Simulation summary

crystal & space group & theory & result \\
\hline
YCo12B6 & R-3m & r2SCAN meta-GGA & mean atomic volume 9.8 Å3/atom \\
AlPRb & P6₃/mmc & HSE06 hybrid DFT & calculated E_gap 0.00 eV \\
Ba₂Si₃ & Cmcm & r2SCAN meta-GGA & magnetization M 0.00 Bohr magnetons per atom \\
Ca3MgTe4 & R-3m & DD-r2SCANH with spin-orbit coupling & Eg^dir − Eg (DD-r2SCANH) 0.99 eV \\